At the DFT-r2SCAN level, an excess sulfur atom in a-TiN (in one cell, at the highest saddle of the easiest endless path, with nearby atoms Ti 2.22, Ti 2.25, Ti 2.32, Ti 2.39, Ti 2.47 Å away) (remark: a learned potential made the glass; no mode is imaginary here, as the unstable one also moves the host) shows a vibrational frequency of S in the fixed host (lowest of three modes) of 251 cm⁻¹, a vibrational frequency of S in the fixed host (middle of three modes) of 345 cm⁻¹ and a vibrational frequency of S in the fixed host (highest of three modes) of 511 cm⁻¹.
At the DFT-r2SCAN level, an excess sulfur atom in a-TiSi (in one cell, at the most stable site, with nearby atoms Ti 2.28, Ti 2.30, Ti 2.38, Ti 2.50, Ti 2.54, Ti 2.69, Ti 2.72 Å away) (remark: a most stable site has a host atom moved to another place, and a lower one may have been missed; a learned potential made the glass) shows a vibrational frequency of S in the fixed host (lowest of three modes) of 196 cm⁻¹, a vibrational frequency of S in the fixed host (middle of three modes) of 329 cm⁻¹ and a vibrational frequency of S in the fixed host (highest of three modes) of 433 cm⁻¹.
According to rev-vdW-DF2, atomic S on the Pd(111) surface (1.7 S atoms/nm², most stable site) has a vibrational frequency of S in the fixed host (lowest of three modes) of 240 cm⁻¹, a vibrational frequency of S in the fixed host (middle of three modes) of 242 cm⁻¹ and a vibrational frequency of S in the fixed host (highest of three modes) of 326 cm⁻¹.